With GGA-PBEsol, we obtain for Y-Ta co-doped m-HfO₂ (P21/c), 6.25 cat% Y and 6.25 cat% Ta (zero stress, one Hf₂₈Y₂Ta₂O₆₄ special quasirandom structure (SQS)) (remark: not checked against measurements) a mean electronic dielectric constant of 4.98.
Calculations on tetragonal (P42/nmc) ZrO2 with Gd on 3.12% of the cation sites, Ga on 3.12% of the cation sites and compensating vacancies on 1.56% of the O sites (stress-free, one quasi-random Zr30GdGaO63 cell) with r²SCAN (remark: not checked against measurements) yield a mean electronic dielectric constant of 5.00.
Calculations on tetragonal (P42/nmc) Hf₀.₅Zr₀.₅O₂:Sr with Sr at a cation-site fraction of 3.12% and compensating V_O at an O-site fraction of 1.56% (εxx = εyy = -3% referred to the polar phase's (001) plane, this phase's own lowest-energy orientation, one SQS realization, Zr₁₆Hf₁₅SrO₆₃) with DFT-LDA (remark: not checked against measurements) yield a mean electronic dielectric constant of 5.35.
With r2SCAN+rVV10, we obtain for Hf₀.₅Zr₀.₅O₂ in the tetragonal P42/nmc phase with 12.5% titanium substitution on the cation sublattice (zero stress, one Hf₁₄Zr₁₄Ti₄O₆₄ special quasirandom structure (SQS)) (remark: not checked against measurements; the tetragonal cell is distorted, and is tetragonal only on average) a mean electronic dielectric constant of 5.06.